First-principles data

| compound | system | theory | remark | result |
|---|---|---|---|---|
| Si(100)-(2×1) with the dangling bond of every dimer atom saturated by one H | surface Si atom (bonded to H and 2 Si, and to O of the adsorbate; 0.1 Å above the adsorbate-free surface's top heavy atom) beside reacted SO2 (inserted into a surface Si-Si bond), adsorbed at an areal density of 0.85/nm² | r²SCAN on r²SCAN+rVV10 geometries | other products may be lower | Bader charge on Si in the ground state 1.39 e; Si Bader charge (core-hole state, incl. hole charge) 0.44 e |
| (101)-oriented α-cristobalite SiO₂ with surface concentrations of 2.4 × 10¹⁴ OSi(CH3)3/cm² and 2.4 × 10¹⁴ OH/cm² | surface Si atom (bonded to O and 2 C, and to O of the adsorbate; 1.3 Å below the adsorbate-free surface's top heavy atom) beside reacted CO2 (turned into C2H3O2 (with CH3 from the slab, on Si)), adsorbed at an areal density of 0.61/nm² | r²SCAN on r²SCAN+rVV10 geometries | one of several forms of this termination; other products may be lower | Bader charge on Si in the ground state 2.99 e; Si Bader charge (core-hole state, incl. hole charge) 2.53 e |
| β-Si₃N₄ | defect pair of a missing nitrogen atom and boron replacing silicon, charge +2, on the N site with 3 Si at 1.73 Å, atom: Si with 3 N at 1.66 Å, 2.4 Å from the defect | r²SCAN | - | ground-state Bader charge of Si 2.96 e; change in Si Bader charge relative to the perfect crystal -0.12 e |
| 4H-SiC | molybdenum replacing silicon, 4H polytype, charge +2, on the Si site with 4 C at 1.89 to 1.90 Å, atom: Si with 4 C at 1.87 to 1.94 Å, 3.1 Å from the defect | r²SCAN | - | ground-state Bader charge of Si 2.73 e; change in Si Bader charge relative to the perfect crystal -0.01 e |
| CoSi₂(111) (bare, Si-Co-Si termination) | surface Si atom (bonded to 3 Co and 2 Si, and to C and Mg of the adsorbate; level with the adsorbate-free surface's top heavy atom) beside intact adsorbed MgCp2, adsorbed at an areal density of 0.91/nm² | r²SCAN on r²SCAN+rVV10 geometries | partly dissociated, with a bond stretched by over 18% | Bader charge on Si in the ground state 0.77 e; Si Bader charge (core-hole state, incl. hole charge) -0.23 e |